First-principles data

Q: What does PBEsol+D3 give for the potassium lithium arsenide KLi$_2$As (Pmmn, orthorhombic)?
A: The formation energy per atom is -0.65 eV atom⁻¹.

Q: What does DFT (r2SCAN) give for the titanium bismuth selenide TiBiSe$_2$ (P$\bar{6}$m2, hexagonal)?
A: The formation energy per atom is -0.89 eV atom⁻¹.

Q: What does TM give for the hafnium titanium silicide HfTiSi (P4/nmm, tetragonal)?
A: The formation energy per atom is -0.83 eV atom⁻¹.

Q: What does DFT (PBEsol) give for SbNbO$_4$ (I4$_1$/a, tetragonal)?
A: The formation energy per atom is -2.06 eV atom⁻¹.

Task: estimate the r²SCAN+D3(BJ) result for CsZn₂BO₃Cl₂ (No. 155).
Answer: formation energy per atom -2.05 eV atom⁻¹

Task: estimate the PET-MAD-S 1.6 (machine-learned potential) result for CsRbLi$_2$HfSe$_4$ (P2, monoclinic).
Answer: formation energy per atom -1.53 eV atom⁻¹

Q: What does MACE-MPA-0+D3(BJ) (machine-learned potential) give for ScYTa2O8 (P2)?
A: The formation energy per atom is -3.43 eV atom⁻¹.

Q: What does hybrid DFT (HSE06) give for the bismuth tin arsenide Bi$_2$Sn$_3$As$_6$ (R3m, rhombohedral)?
A: The formation energy per atom is 0.01 eV atom⁻¹.

Q: What does r²SCAN+SOC give for Ga$_4$SeTe$_5$ (R$\bar{3}$m, rhombohedral) (remark: doubtful: it includes the strain energy of another functional's geometry)?
A: The formation energy per atom is -0.23 eV atom⁻¹.

Q: What does PET-OMAD-S (machine-learned potential) give for the calcium magnesium selenide CaMgSe$_2$ (R$\bar{3}$m, rhombohedral)?
A: The formation energy per atom is -1.65 eV atom⁻¹.

Q: What does DFT (PBEsol) give for Zn$_5$S$_2$SeTe$_2$ (R3m, rhombohedral)?
A: The formation energy per atom is -0.57 eV atom⁻¹.

Task: estimate the DFT-LDA result for Hf2WCu (P4/mmm).
Answer: formation energy per atom -0.06 eV atom⁻¹

Task: estimate the hybrid DFT (HSE06) result for the W-Nb-Mo compound WNb$_2$Mo$_3$ (P4/mmm, tetragonal) (remark: doubtful: it includes the strain energy of another functional's geometry).
Answer: formation energy per atom -0.12 eV atom⁻¹

Task: estimate the DFT (PBEsol) result for the tantalum platinum silicide TaPt$_6$Si$_4$ (P$\bar{6}$m2, hexagonal).
Answer: formation energy per atom -0.58 eV atom⁻¹

Task: estimate the r²SCAN-L result for Sc2RhAu (P4/mmm).
Answer: formation energy per atom -0.87 eV atom⁻¹

Q: What does r²SCAN+rVV10 give for the titanium zirconium lead selenide TiZrPbSe$_6$ (R3, rhombohedral)?
A: The formation energy per atom is -0.95 eV atom⁻¹.

Q: What does RPA@r²SCAN give for KGaH$_4$ (potassium gallium hydride) (F$\bar{4}$3m, cubic)?
A: The formation energy per atom is -0.19 eV atom⁻¹.

Q: What does PET-OMat-S (machine-learned potential) give for Cu$_2$GaAlSe$_2$S$_2$ (P1, triclinic)?
A: The formation energy per atom is -0.62 eV atom⁻¹.

Task: estimate the PET-MAD-S 1.6 (machine-learned potential) result for the Hf-Ta-W-Mo compound HfTaWMo (Pmmm, orthorhombic).
Answer: formation energy per atom -0.02 eV atom⁻¹

Q: What does DFT (r2SCAN) give for the palladium silver gold oxide Pd$_3$AgAu$_2$O$_6$ (P2/m, monoclinic)?
A: The formation energy per atom is -0.34 eV atom⁻¹.

Q: What does PET-OMat-S (machine-learned potential) give for AuTi₃N (Pm-3m, No. 221)?
A: The formation energy per atom is -1.07 eV atom⁻¹.

Q: What does DFT (r2SCAN) give for Cd$_6$TeS$_5$ (P1, triclinic)?
A: The formation energy per atom is -0.67 eV atom⁻¹.

Q: What does PET-OMat-S (machine-learned potential) give for the Au-Cu-Co-Sn compound AuCuCoSn (P3m1, trigonal)?
A: The formation energy per atom is 0.15 eV atom⁻¹.

Task: estimate the mBEEF result for Al$_2$NP (P3m1, trigonal).
Answer: formation energy per atom -0.85 eV atom⁻¹

Q: What does RPA@r²SCAN give for the calcium scandium copper germanide CaScCu$_2$Ge$_2$ (P$\bar{3}$m1, trigonal)?
A: The formation energy per atom is -0.57 eV atom⁻¹.

Q: What does DFT (r2SCAN) give for the palladium zinc phosphide Pd$_5$ZnP (P4/mmm, tetragonal)?
A: The formation energy per atom is -0.52 eV atom⁻¹.

Q: What does PET-MAD-S 1.6 (machine-learned potential) give for the lanthanum zinc aluminum germanide LaZn$_2$AlGe (Imm2, orthorhombic)?
A: The formation energy per atom is -0.55 eV atom⁻¹.

Q: What does PET-MAD-S 1.6 (machine-learned potential) give for the palladium indium selenide Pd$_5$InSe (P4/mmm, tetragonal)?
A: The formation energy per atom is -0.42 eV atom⁻¹.

Task: estimate the BEEF-vdW result for HgAlSI (P3m1).
Answer: formation energy per atom -0.69 eV atom⁻¹

Q: What does DFT (r2SCAN) give for CaBiPO$_6$ (P312, trigonal)?
A: The formation energy per atom is -1.92 eV atom⁻¹.

When Y2O3 (C) is measured, the formation enthalpy is -1905.3 kJ/mol (298 K).
Q: What does WC give for monoclinic Y2O3 (C2/m) (remark: doubtful: it includes the strain energy of another functional's geometry)?
A: The formation energy per atom is -3.82 eV atom⁻¹.

Task: estimate the r²SCAN+SOC result for CdMgSSe (R3m, rhombohedral).
Answer: formation energy per atom -1.17 eV atom⁻¹